Computed values

r²SCAN+rVV10 predicts that an adsorbed Au monomer on Ge(100)-(2×1) with one H at each end of every surface dimer (remark: the adatom is metastable, as it's lower once it enters or rearranges the surface) has a nearest Ge neighbor distance at the minimum-energy binding site of 2.43 Å, an elevation above the unadsorbed surface's outermost atom at the energetically lowest site of -0.09 Å, a Bader charge at the lowest-energy site of -0.41 e and an absolute value of the Hirshfeld-projected spin moment on the adatom, most stable site of 0.29 μB.